First-principles data

| Formula | Symmetry | Case | Method | Remark | Formation energy per atom [eV per atom] |
|---|---|---|---|---|---|
| MgGeSbAs | #40 | ordered, space group C2, 58% unlike pairs | HSE | doubtful: it includes the strain energy of another functional's geometry | -0.16 |
| WMoBa2O8 | #82 | - | r²SCAN | - | -2.84 |